Calculated properties

* freestanding (001)-oriented brookite (Pbca) TiO2 film 10 cation layers thick, orientation given in the axes of a 9.2 × 5.4 × 5.1 Å cell, both faces clean: r2SCAN+rVV10 (remark: not checked against measurements; the k-mesh can miss a band edge) average bulk-based EA of the two surfaces 4.76 eV